1. PdTa2S2Se4 (C2/m), +1% biaxial strain in the (010) plane: PBE+D3(BJ) first-shell Ta bond distance (max.) 2.749 Å, strain perpendicular to the (010) plane -0.250 %